DFT results

Crystal & Case & Method & Remark & Result \\
\hline
clean Co(0001) & reaction [C4H7O]* + MoCl5 → Cl* + [C4H7O]MoCl4* at a full inhibitor layer of butanal (bound by butanal → C4H7O* + ½ H2; 6.1 per nm²), less one molecule per cell,, 1.47 nm² periodic slab, gas held at 10 Pa & transition-state theory on rev-vdW-DF2//r²SCAN+rVV10 & not checked against measurements; from a constrained structure, not a true saddle; the adsorbed precursor is ionized, so this holds only at about one per cell; the product can fall back, so it assumes a further step that takes 1 s; the reference layer relaxed to a lower form; the top may be a constrained point on the way into the layer; with estimated vibrations & log10 of the net rate per site in s⁻¹ at 250 °C, ignoring competing reactions -5.6; log10 of the net rate per site in s⁻¹ at 400 °C, ignoring competing reactions -7.5; log10 of the net rate per site in s⁻¹ at 550 °C, ignoring competing reactions -8.7 \\
clean W(110) & reaction Mo(cht)(CO)3 → Mo(cht)(CO)3* (between the inhibitors; Mo(cht)(CO)3 = tricarbonyl(cycloheptatriene)molybdenum) at a full inhibitor layer of 3-hexyne (bound by hexyne → C6H9* + ½ H2; 3.4 per nm²), less one molecule per cell,, 1.48 nm² periodic slab, gas held at 10 Pa & transition-state theory on optB88-vdW//r²SCAN+rVV10 & not checked against measurements; from a constrained structure, not a true saddle; the top may be a constrained point on the way into the layer; with estimated vibrations & log10 of the net rate per site in s⁻¹ at 150 °C, ignoring competing reactions 0.8; log10 of the net rate per site in s⁻¹ at 250 °C, ignoring competing reactions -0.2; log10 of the net rate per site in s⁻¹ at 350 °C, ignoring competing reactions -0.8 \\
amorphous Al$_{2}$O$_{3}$ with 7.2 OH per nm², carrying the product of O-H* + MoOF$_{4}$ → O-MoOF$_{3}$* + HF & reaction MoOF3* + H2 → MoHOF2* + HF, 1.11 nm² periodic slab, gas held at 10 Pa & transition-state theory on ωB97M-V//r²SCAN+rVV10 & not checked against measurements; a lower path may exist; one patch of a glass that a learned potential made; the slab has a lower form & log10 of the net rate per site in s⁻¹ at 150 °C, ignoring competing reactions -14.2; log10 of the net rate per site in s⁻¹ at 250 °C, ignoring competing reactions -11.0; log10 of the net rate per site in s⁻¹ at 350 °C, ignoring competing reactions -8.9; log10 of the net rate per site in s⁻¹ at 450 °C, ignoring competing reactions -7.3 \\
bare Mo(110) & reaction MoF6 → MoF4* + F* + F* at a full inhibitor layer of butanal (bound by butanal → C4H7O* + ½ H2; 5.9 per nm²), less one molecule per cell,, 1.54 nm² cell, gas at 10 Pa & transition-state theory on rev-vdW-DF2//r²SCAN+rVV10 & not checked against measurements; from a constrained structure, not a true saddle; the adsorbed precursor is ionized, so this holds only at about one per cell; the inhibitors move aside, over an unknown barrier; the rate leaves out the wait in a deeper state, so may be far too fast; the top may be a constrained point on the way into the layer; with estimated vibrations & log10 of the net rate per site in s⁻¹ at 250 °C, ignoring competing reactions 4.2; log10 of the net rate per site in s⁻¹ at 400 °C, ignoring competing reactions 3.1; log10 of the net rate per site in s⁻¹ at 550 °C, ignoring competing reactions 0.4 \\
Si$_{0.5}$Ge$_{0.5}$(100) surface in which each Si–Ge dimer has OH on Si and H on Ge, with the OH alternating between the two sides of the row & reaction Ge-H* + MoOCl4 → Ge-(MoOCl4·H)*, 1.22 nm² periodic slab, gas held at 10 Pa & transition-state theory on rev-vdW-DF2//r²SCAN+rVV10 & this method missed its lab check on sticking probabilities; an electron probably moves on adsorption; one random arrangement of the alloy; the product can fall back, so it assumes a further step that takes 1 s; with estimated vibrations & log10 of the net rate per site in s⁻¹ at 150 °C, ignoring competing reactions -12.0; log10 of the net rate per site in s⁻¹ at 250 °C, ignoring competing reactions -10.0; log10 of the net rate per site in s⁻¹ at 350 °C, ignoring competing reactions -9.3; log10 of the net rate per site in s⁻¹ at 450 °C, ignoring competing reactions -9.9 \\
amorphous SiO$_{2}$ with 4.1 OH per 100 Å² of surface & reaction C4H11O2Si* + H2O → C4H12O3Si + H* at a full inhibitor layer of butyltrihydroxysilane (bound by Si(nBu)(OH)3 + H* → SiC4H11O2* + H2O; 2.8 per nm²), 1.45 nm² periodic slab, gas held at 10 Pa & transition-state theory on r²SCAN+rVV10 & this method missed its lab check on layers' densities and losses; one patch of a glass that a learned potential made; the slab has a lower form & log10 of the net rate per site in s⁻¹ at 150 °C, ignoring competing reactions -10.8; log10 of the net rate per site in s⁻¹ at 250 °C, ignoring competing reactions -8.8; log10 of the net rate per site in s⁻¹ at 350 °C, ignoring competing reactions -7.4; log10 of the net rate per site in s⁻¹ at 450 °C, ignoring competing reactions -6.4 \\
clean Cu(100) & reaction [C4H9S]* + MoCl5 → Cl* + [C4H9S]MoCl4 at a full inhibitor layer of butanethiol (bound by BuSH → C4H9S* + ½ H2; 5.9 per nm²), 1.01 nm² periodic slab, gas held at 10 Pa & transition-state theory on rev-vdW-DF2//r²SCAN+rVV10 & not checked against measurements; a lower path may exist; an inhibitor lifts off the surface, over an unknown barrier; each molecule is taken to wait as the bound ion; from a constrained structure, not a true saddle; includes a rearrangement of the surface; other bonds change too; the adsorbed precursor is ionized, so this holds only at about one per cell; the top may be a constrained point on the way into the layer; with estimated vibrations & log10 of the net rate per site in s⁻¹ at 250 °C, ignoring competing reactions -10.6; log10 of the net rate per site in s⁻¹ at 400 °C, ignoring competing reactions -8.4; log10 of the net rate per site in s⁻¹ at 550 °C, ignoring competing reactions -7.0 \\
amorphous HfO$_{2}$ with 6.7 OH per 100 Å² of surface & reaction [C6H6N]* + GaCl3 → Cl* + [C6H6N]GaCl2 at a full inhibitor layer of aniline (bound by aniline + OH* → C6H6N* + H2O; 4.2 per nm²), less one molecule per cell,, 1.19 nm² periodic slab, gas held at 10 Pa & transition-state theory on r²SCAN+rVV10 & not checked against measurements; from a constrained structure, not a true saddle; in the adsorbed product the ligand only bridges to the surface; one patch of a glass that a learned potential made; with estimated vibrations & log10 of the net rate per site in s⁻¹ at 150 °C, ignoring competing reactions 4.2; log10 of the net rate per site in s⁻¹ at 250 °C, ignoring competing reactions 4.1; log10 of the net rate per site in s⁻¹ at 350 °C, ignoring competing reactions 3.7 \\
Si(100)-(2×1) with two H per dimer, one on each dimer atom & reaction Si-H* + Hf(OiPr)4 → Si-Hf(OiPr)3* + iPrOH (Hf(OiPr)4 = tetraisopropoxohafnium), 2.36 nm² periodic slab, gas held at 10 Pa & transition-state theory on HSE06-D3(BJ)//r²SCAN+rVV10 & r2SCAN+rVV10 missed its lab check on sticking probabilities; with estimated vibrations & log10 of the net rate per site in s⁻¹ at 150 °C, ignoring competing reactions -5.1; log10 of the net rate per site in s⁻¹ at 250 °C, ignoring competing reactions -4.7; log10 of the net rate per site in s⁻¹ at 350 °C, ignoring competing reactions -4.4; log10 of the net rate per site in s⁻¹ at 450 °C, ignoring competing reactions -4.2 \\
Ru(0001) surface with a full monolayer of hydrogen adsorbed at fcc sites & reaction MoOCl4 → MoCl4* + O*, 1.01 nm² periodic slab, gas held at 10 Pa & transition-state theory on rev-vdW-DF2//r²SCAN+rVV10 & this method missed its lab check on sticking probabilities; another reaction may be faster; crowded by its periodic images; the adsorbed molecule is an ion; the product can fall back, so it assumes a further step that takes 1 s; with estimated vibrations & log10 of the net rate per site in s⁻¹ at 150 °C, ignoring competing reactions -17.1; log10 of the net rate per site in s⁻¹ at 250 °C, ignoring competing reactions -16.1; log10 of the net rate per site in s⁻¹ at 350 °C, ignoring competing reactions -15.4; log10 of the net rate per site in s⁻¹ at 450 °C, ignoring competing reactions -14.9 \\
TiN (100), bare & reaction Ru(tmm)(CO)3 → Ru(tmm)(CO)2* + CO* (Ru(tmm)(CO)3 = tricarbonyl(trimethylenemethane)ruthenium) at a full inhibitor layer of 1,3-dimethylimidazol-2-ylidene (bound by IMe → C5H7N2* + ½ H2; 3.4 per nm²), 1.78 nm² periodic slab, gas held at 10 Pa & transition-state theory on r²SCAN+rVV10 & not checked against measurements; a product has no bond to the surface, and might desorb; an unconfirmed saddle; its electronic state is in doubt; the product can fall back, so it assumes a further step that takes 1 s; with estimated vibrations & log10 of the net rate per site in s⁻¹ at 150 °C, ignoring competing reactions -11.5; log10 of the net rate per site in s⁻¹ at 250 °C, ignoring competing reactions -11.9; log10 of the net rate per site in s⁻¹ at 350 °C, ignoring competing reactions -12.1 \\
TiC (100), bare & reaction Ru(dmbd)(CO)3 → Ru(dmbd)(CO)2* + CO* (Ru(dmbd)(CO)3 = tricarbonyl(2,3-dimethylbutadiene)ruthenium), 1.21 nm² periodic slab, gas held at 10 Pa & transition-state theory on r²SCAN+rVV10 & this method missed its lab check on sticking probabilities; the product can fall back, so it assumes a further step that takes 1 s & log10 of the net rate per site in s⁻¹ at 150 °C, ignoring competing reactions 0.9; log10 of the net rate per site in s⁻¹ at 250 °C, ignoring competing reactions 2.3; log10 of the net rate per site in s⁻¹ at 350 °C, ignoring competing reactions 1.4; log10 of the net rate per site in s⁻¹ at 450 °C, ignoring competing reactions -0.8 \\
amorphous Ta$_{2}$O$_{5}$ with 4.7 OH per 100 Å² of surface & reaction O-H* + Ru(cymene)(chd) → O-Ru(chd)(cymene·H)* (Ru(cymene)(chd) = (1,3-cyclohexadiene)(p-cymene)ruthenium), 1.27 nm² periodic slab, gas held at 10 Pa & transition-state theory on ωB97M-V//r²SCAN+rVV10 & r2SCAN+rVV10 missed its lab check on sticking probabilities; a lower path may exist; one patch of a glass that a learned potential made; the product can fall back, so it assumes a further step that takes 1 s; the slab has a lower form; with estimated vibrations & log10 of the net rate per site in s⁻¹ at 150 °C, ignoring competing reactions -16.8; log10 of the net rate per site in s⁻¹ at 250 °C, ignoring competing reactions -14.5; log10 of the net rate per site in s⁻¹ at 350 °C, ignoring competing reactions -14.8; log10 of the net rate per site in s⁻¹ at 450 °C, ignoring competing reactions -15.1 \\
bare Pt(111) & reaction Ru(tmm)(CO)3 → C7H5O3Ru* + H* (by C-H scission; Ru(tmm)(CO)3 = tricarbonyl(trimethylenemethane)ruthenium) at a full inhibitor layer of butanal (bound by butanal → C4H7O* + ½ H2; 5.4 per nm²), 1.67 nm² cell, gas at 10 Pa & transition-state theory on optB88-vdW//r²SCAN+rVV10 & not checked against measurements; a higher saddle may lie on the way; an unconfirmed saddle; assumes that the H is carried off; the inhibitors move aside, over an unknown barrier; the reference layer relaxed to a lower form; with estimated vibrations & log10 of the net rate per site in s⁻¹ at 150 °C, ignoring competing reactions -37.1; log10 of the net rate per site in s⁻¹ at 250 °C, ignoring competing reactions -30.4; log10 of the net rate per site in s⁻¹ at 350 °C, ignoring competing reactions -25.8 \\
hexagonal-phase La$_{2}$O$_{3}$(0001) hydroxylated to 10.0 OH groups/nm² & reaction O-H* + MoO2Cl2 → O-MoOCl2(OH)*, 1.20 nm² periodic slab, gas held at 10 Pa & transition-state theory on HSE06-D3(BJ)//r²SCAN+rVV10 & r2SCAN+rVV10 missed its lab check on sticking probabilities; a higher saddle may lie on the way; includes a surface proton's move; other bonds change too; the product can fall back, so it assumes a further step that takes 1 s; the saddle may be that of another motion; the slab has a lower form; the surface has many forms, and lower ones may exist; with estimated vibrations & log10 of the net rate per site in s⁻¹ at 150 °C, ignoring competing reactions -9.3; log10 of the net rate per site in s⁻¹ at 250 °C, ignoring competing reactions -7.4; log10 of the net rate per site in s⁻¹ at 350 °C, ignoring competing reactions -6.2; log10 of the net rate per site in s⁻¹ at 450 °C, ignoring competing reactions -5.3 \\
distorted cubic TaN(100), bare & reaction Ru(chd)(CO)3 → Ru(chd)(CO)2* + CO* (Ru(chd)(CO)3 = tricarbonyl(1,3-cyclohexadiene)ruthenium), 1.54 nm² periodic slab, gas held at 10 Pa & transition-state theory on optB88-vdW//r²SCAN+rVV10 & r2SCAN+rVV10 missed its lab check on sticking probabilities; a structure isn't fully relaxed; its electronic state is in doubt; the ideal slab's distortion is peculiar to this cell; the product can fall back, so it assumes a further step that takes 1 s; the saddle may be that of another motion & log10 of the net rate per site in s⁻¹ at 150 °C, ignoring competing reactions -1.9; log10 of the net rate per site in s⁻¹ at 250 °C, ignoring competing reactions -1.2; log10 of the net rate per site in s⁻¹ at 350 °C, ignoring competing reactions -0.6; log10 of the net rate per site in s⁻¹ at 450 °C, ignoring competing reactions -0.3 \\